First-principles data

PBEsol on rescaled r²SCAN geometries predicts that the substitutional-interstitial Mo-O pair (Mo on the Cu site) in Cu (copper) (Fm-3m) (1.90 Å pair in a 108-site cell, 3 host atoms common to both first shells, O–Cu coordination number 3) (remark: not checked against measurements) has a binding energy of the complex (positive if association is favoured) of 0.466 eV.

r²SCAN+rVV10 gives one Ni atom on suspended single-layer 1H-MoS2 with a pair of neighbouring V_S in the upper face (remark: this method missed its lab check) a binding energy at the most stable site, relative to the free atom (positive = bound) of 4.17 eV, an E_f at the lowest-energy site (μ_Ni = bulk Ni) of 0.68 eV and an energy of the lowest-energy site referenced to the adatom on the pristine sheet of -0.89 eV.

r²SCAN+rVV10 gives one Bi atom on free-standing pristine monolayer 1T-PtSe2 (remark: this method missed its lab check; may not be converged) a binding energy at the most stable site, relative to the free atom (positive = bound) of 0.78 eV, a transition-state energy for penetration relative to the free atom of 1.93 eV, an E_f at the lowest-energy site (μ_Bi = bulk Bi) of 1.77 eV and an ETS for penetration vs. bulk Bi of 4.47 eV.

r²SCAN+rVV10 gives one Ca atom on free-standing monolayer 1H-MoS2 with a vacancy of one Mo and all its six S neighbours (remark: this method missed its lab check; the empty opening is metastable) a binding energy at the most stable site, relative to the free atom (positive = bound) of 5.59 eV, a transition-state energy for penetration relative to the free atom of -4.78 eV, an E_f at the lowest-energy site (μ_Ca = bulk Ca) of -3.36 eV, an ETS for penetration vs. bulk Ca of -2.54 eV, an energy of the lowest-energy site referenced to the adatom on the pristine sheet of -3.83 eV and an energy at the through-sheet saddle point with respect to an adatom on the defect-free sheet of -3.02 eV.

PBEsol on rescaled r²SCAN geometries gives the N-N pair (interstitial N) in Al (Fm-3m) (108-site supercell) (remark: not checked against measurements; takes r2SCAN's k-mesh correction, which is too large for this functional; the interaction reaches far, so further shells and periodic images may matter) an Eb of the most stable configuration found (Eb > 0 for attraction) of 0.316 eV.

RPBE-D3(0) on r²SCAN+rVV10 geometries predicts that one F atom on free-standing graphene with a six-atom hole (one ring) whose 6 rim atoms each carry one H (remark: barely checked against measurements) has a binding energy at the most stable site (relative to the free atom, positive if bound) of 2.70 eV and an energy relative to ½ F2 (at its deepest site) of -1.73 eV.

r²SCAN+rVV10 gives one Ru atom on a free-standing 1H-MoSe2 sheet with an isolated Mo vacancy (remark: this method missed its lab check) a binding energy at the most stable site, relative to the free atom (positive = bound) of 10.48 eV, an E_f at the lowest-energy site (μ_Ru = bulk Ru) of -3.80 eV and an energy of the lowest-energy site referenced to the adatom on the pristine sheet of -8.01 eV.

RPBE on rescaled r²SCAN geometries gives a pair of carbon and nitrogen interstitials in Ir (iridium) (Fm-3m) (supercell: 108 sites, separation: 2.16 Å, shared host neighbors: 3, Ir neighbors: 6 for C, 4 for N) (remark: not checked against measurements; may not be converged with the cell's size) a binding energy of the complex (positive if association is favoured) of -1.249 eV.

RPBE on rescaled r²SCAN geometries predicts that the Al_Si–O_Ni pair with O off-center in NiSi (nickel monosilicide) (Pnma) (MnP-type, 96-site supercell, pair separation 3.64 Å, lattice-site separation 4.09 Å, no common host neighbors, O coordinated by 3 Si) (remark: not checked against measurements; may include binding to the vacancy beside O) has a binding energy of the complex (positive if association is favoured) of 0.006 eV.

HSE06+rVV10 on r²SCAN+rVV10 geometries gives one Hf atom on free-standing pristine monolayer GaSe (remark: the same calculation in r2SCAN+rVV10 missed its lab check; a lower state that displaces an atom of the sheet isn't counted) a binding energy at the most stable site, relative to the free atom (positive = bound) of 3.54 eV.

rev-vdW-DF2 gives single Pt atom on S-deficient freestanding monolayer 1H-TaS2, one S atom removed from the top surface (remark: the same calculation in r2SCAN+rVV10 missed its lab check) a binding energy at the most stable site, relative to the free atom (positive = bound) of 6.07 eV, a transition-state energy for penetration relative to the free atom of -3.15 eV, an E_f at the lowest-energy site (μ_Pt = bulk Pt) of -0.16 eV, an ETS for penetration vs. bulk Pt of 2.75 eV, an energy of the lowest-energy site referenced to the adatom on the pristine sheet of -2.03 eV and an energy at the through-sheet saddle point with respect to an adatom on the defect-free sheet of 0.89 eV.

r²SCAN+rVV10 gives single Al atom on freestanding pristine hexagonal bilayer SiO2 (remark: this method missed its lab check) a binding energy at the most stable site, relative to the free atom (positive = bound) of 0.18 eV, a transition-state energy for penetration relative to the free atom of 0.79 eV, an E_f at the lowest-energy site (μ_Al = bulk Al) of 3.55 eV and an ETS for penetration vs. bulk Al of 4.52 eV.

RPBE on r²SCAN+rVV10 geometries predicts that one Cu atom on a perfect GaS monolayer without a substrate (remark: the same calculation in r2SCAN+rVV10 missed its lab check) has a binding energy at the most stable site, relative to the free atom (positive = bound) of 0.44 eV.

PBEsol on rescaled r²SCAN geometries predicts that the Ti-N pair (Ti on Mo's site and interstitial N) in Mo (Im-3m) (108-site supercell, 2.15 Å apart, sharing 4 host neighbours, N beside 5 Mo) (remark: not checked against measurements; the interaction reaches far, so further shells and periodic images may matter) has a binding energy of the complex (positive if association is favoured) of 0.408 eV.

RPBE on r²SCAN+rVV10 geometries gives Sb single atom + V_Se(top) + V_Se(bottom), same column, in free-standing 1H-MoSe2 monolayer (remark: the same calculation in r2SCAN+rVV10 missed its lab check) a binding energy at the most stable site, relative to the free atom (positive = bound) of 2.13 eV, a transition-state energy for penetration relative to the free atom of 0.16 eV, an energy of the lowest-energy site referenced to the adatom on the pristine sheet of -2.20 eV and an energy at the through-sheet saddle point with respect to an adatom on the defect-free sheet of 0.09 eV.

HSE06+rVV10 on r²SCAN+rVV10 geometries gives one Ru atom on free-standing pristine monolayer 1H-MoS2, at 6% biaxial tension (remark: the same calculation in r2SCAN+rVV10 missed its lab check) a binding energy at the most stable site, relative to the free atom (positive = bound) of 4.42 eV.

r²SCAN predicts that a pair of nitrogen and oxygen interstitials in CuAl2 (copper dialuminide) (I4/mcm) (θ-phase structure, supercell of 96 sites, pair separation 4.42 Å, no shared host neighbors, N with 4 Al neighbors, O with 4 Al neighbors) (remark: not checked against measurements) has a binding energy of the complex (positive if association is favoured) of -0.071 eV.

r²SCAN+rVV10 predicts that one Mn atom on free-standing monolayer 1H-WS2 with one W vacancy (remark: this method missed its lab check) has a binding energy at the most stable site, relative to the free atom (positive = bound) of 8.21 eV, an E_f at the lowest-energy site (μ_Mn = bulk Mn) of -4.76 eV and an energy of the lowest-energy site referenced to the adatom on the pristine sheet of -7.58 eV.

HSE06+rVV10 on r²SCAN+rVV10 geometries gives an isolated Cu atom on unsupported graphene with a 21.8° tilt GB made up of five- and seven-membered rings (remark: the same calculation in r2SCAN+rVV10 missed its lab check) a binding energy at the most stable site, relative to the free atom (positive = bound) of 0.54 eV, a transition-state energy for penetration relative to the free atom of 5.18 eV, an energy of the lowest-energy site referenced to the adatom on the pristine sheet of -0.29 eV and an energy at the through-sheet saddle point with respect to an adatom on the defect-free sheet of 5.43 eV.

rev-vdW-DF2 on r²SCAN+rVV10 geometries predicts that Au single atom + V_S(top) + V_S(bottom), same column, in free-standing 1H-MoS2 monolayer (remark: the same calculation in r2SCAN+rVV10 missed its lab check) has a binding energy at the most stable site, relative to the free atom (positive = bound) of 2.74 eV, a transition-state energy for penetration relative to the free atom of 0.63 eV, an energy of the lowest-energy site referenced to the adatom on the pristine sheet of -1.84 eV and an energy at the through-sheet saddle point with respect to an adatom on the defect-free sheet of 1.53 eV.

rev-vdW-DF2 on r²SCAN+rVV10 geometries predicts that Sn adatom on free-standing graphene with a tetravacancy (one C and its three nearest neighbours removed) (remark: the same calculation in r2SCAN+rVV10 missed its lab check) has a binding energy at the most stable site, relative to the free atom (positive = bound) of 2.12 eV and an energy of the lowest-energy site referenced to the adatom on the pristine sheet of -1.65 eV.

rev-vdW-DF2 on r²SCAN+rVV10 geometries predicts that single silver adatom on suspended monolayer PtS2 (1T polytype) without defects (remark: the same calculation in r2SCAN+rVV10 missed its lab check) has a binding energy at the most stable site, relative to the free atom (positive = bound) of 1.12 eV.

HSE06+rVV10 on r²SCAN+rVV10 geometries gives single Cu atom on freestanding pristine hexagonal bilayer SiO2 (remark: the same calculation in r2SCAN+rVV10 missed its lab check) a binding energy at the most stable site, relative to the free atom (positive = bound) of 0.21 eV and a transition-state energy for penetration relative to the free atom of 0.17 eV.

RPBE on r²SCAN+rVV10 geometries gives one Sr atom on a perfect InSe monolayer without a substrate (remark: the same calculation in r2SCAN+rVV10 missed its lab check; may not be converged; a lower state that displaces an atom of the sheet isn't counted) a binding energy at the most stable site, relative to the free atom (positive = bound) of 0.91 eV.